{"formula": "Ca2 Ge1 P2", "sg": "Cmc21", "xc": "PBEsol+SOC", "remark": "doubtful: it includes the strain energy of another functional's geometry", "formation energy [eV per atom]": -0.84}
{"formula": "Ga1 Si1 Ta4", "sg": "I422", "xc": "HISS", "calculated band gap [eV]": 0.00}
{"formula": "Mo3 W5", "sg": "Pm", "xc": "PBEsol", "resistivity at 300 K [μΩ cm]": 16.3}
{"formula": "Cd1 In1 Sr1", "sg": "C2/m", "xc": "HSE06", "volume [Å³ per atom]": 29.7}
{"formula": "Mg4 S1 Se1 Te2", "sg": "Pmm2", "xc": "PBEsol", "transverse speed of sound in a polycrystal [km/s]": 2.011, "elastic Debye temperature [K]": 220.5}
{"formula": "F6 Hg1 Rb1 Sc1", "sg": "P312", "xc": "r2SCAN", "formation energy [eV per atom]": -3.09}
{"formula": "Ca2 Pd3 Si1", "sg": "R-3m", "xc": "SevenNet-0 (machine-learned potential)", "elastic constant C44 [GPa]": 22.44, "Poisson's ratio (Hill average)": 0.364, "longitudinal speed of sound in a polycrystal [km/s]": 4.555, "transverse speed of sound in a polycrystal [km/s]": 2.104, "elastic Debye temperature [K]": 266.4}
{"formula": "Ba2 Bi1 O6 Os1", "sg": "R-3", "case": "under an applied pressure of 3 GPa", "xc": "PBEsol", "remark": "not the ground state", "lowest optical phonon at the zone centre (negative if imaginary) [cm⁻¹]": 45.75}
{"formula": "stannite Ag2CdSnS4", "case": "keeping the Ag2ZnSnS4 lattice", "xc": "r2SCAN", "calculated band gap [eV]": 0.74}
{"formula": "Cs2NaLi3F6", "sg": "C2", "xc": "PBEsol", "mean electron effective mass [electron masses]": 0.52}
{"formula": "C1 Ge1 Si2", "sg": "Pmm2", "case": "ε_[010] = -1.5%, uniaxial", "xc": "optB86b-vdW", "volume [Å³ per atom]": 15.6}
{"formula": "rutile SnO2", "sg": "P42/mnm", "case": "+2.4% uniaxial strain along [001]", "xc": "r2SCANh", "calculated smallest direct gap [eV]": 2.452, "experimental value": "unstrained SnO2 (P42/mnm): band gap 3.5 eV (approximate)"}
{"formula": "MgPtAgIn", "sg": "F-43m", "case": "on the lattice of MgPtCuIn", "xc": "r2SCAN", "lowest optical phonon at the zone centre (negative if imaginary) [cm⁻¹]": 106.7, "electrons' mean free path at 300 K [nm]": 20.11}
{"formula": "B4 Sc1 Y1", "sg": "Immm", "xc": "r2SCAN", "electron-phonon coupling constant λ": 0.374, "electrons' mean free path at 300 K [nm]": 10.23}
{"formula": "H6 La1 Os1", "sg": "R-3m", "case": "keeping the ThOsH6 lattice", "xc": "HISS", "net magnetic moment [μB per atom]": 0.12}
{"formula": "Mo2 N3 Ti2", "sg": "I4/mmm", "xc": "r2SCAN", "density of states within about 0.2 eV of the Fermi level [states/eV per atom]": 0.371}
{"formula": "TiAu2", "sg": "I4/mmm", "xc": "MACE-MPA-0 (machine-learned potential)", "remark": "without LO-TO splitting", "highest zone-center phonon frequency [cm⁻¹]": 201}
{"formula": "In2 N3 Sc1", "sg": "P-3m1", "case": "(0001) biaxial strain, ε = -1.5%", "xc": "MS2", "energy relative to the unstrained cell [meV/atom]": 7.862, "mean in-plane stress, positive in tension [GPa]": -6.382}
{"formula": "Ga1 Ir2 Sn1 Sr2", "sg": "P4mm", "xc": "PBEsol", "formation energy [eV per atom]": -0.49}
{"formula": "Al1 Pd1 Rh1 Zn1", "sg": "P4mm", "xc": "HSE06", "formation energy [eV per atom]": -0.99}
{"formula": "Al1 Li1 Mo1 Os1", "sg": "F-43m", "case": "(001) biaxial strain, ε = +2.4%", "xc": "HSE06", "volume [Å³ per atom]": 13.9}
{"formula": "As2 Hf1 Ti2 Zr1", "sg": "I4mm", "xc": "MACE-MPA-0 (machine-learned potential)", "formation energy [eV per atom]": -0.94}
{"formula": "As1 C2 Hf4 Sb1", "sg": "P-6m2", "xc": "LDA", "density of states within about 0.2 eV of the Fermi level [states/eV per atom]": 0.441}
{"formula": "P1 Ru2 Si1 Y1", "sg": "I4mm", "xc": "LDA", "remark": "doubtful: it includes the strain energy of another functional's geometry", "formation energy [eV per atom]": -1.06}